PBE0-D3(BJ)//ωB97X-D3(BJ) predicts that the gas-phase protolysis Ru(Me-amd)2(CO)2 + HI → Ru(Me-amd)I(CO)2 + HMe-amd (HMe-amd: N,N'-dimethylacetamidine, Me-amd: N,N'-dimethylacetamidinate) (remark: the same calculation in ωB97M-V missed its lab check on activation energies) has a H(TS) − ΣH(isolated starting reactants) at 298 K for step 2 of 2 on the singlet path of -52.6 kJ/mol.